MACE-MPA-0 (machine-learned potential) run on Ta4Rh (110) (#87), thickness t = 15.1 Å finished: E_surf = 2.88 J/m2
DFT (r2SCAN) run on Ir2Pt (100) (#139), thickness t = 6.8 Å finished: E_surf = 2.72 J/m2
DFT (PBEsol) run on ZrCoNiSn (110) (#216), thickness t = 4.4 Å finished: E_surf = 1.59 J/m2
HISS run on Ag2In2GeO6 (110) (#12), thickness t = 9.4 Å (remark: doubtful: it includes the strain energy of another functional's geometry) finished: E_surf = 1.10 J/m2
DFT (PBEsol) run on CuIn3 (P21/m), (110) surface, 10.6 Å film finished: E_surf = 0.65 J/m2
r2SCAN+D3(BJ) run on CdZnS2 (010) (#26), thickness t = 20.6 Å finished: E_surf = 0.61 J/m2
DFT (PBEsol) run on Hf2Ti4In2C (I4/mmm), (101) surface, 19.6 Å film (remark: doubtful: the cells may differ in a second way, such as a distortion that only some of them made, so their differences needn't come from the stated change) finished: E_surf = 1.77 J/m2
EAM (force field) run on Fe2Pd6Cu (010) (#69), thickness t = 10.9 Å finished: E_surf = 1.67 J/m2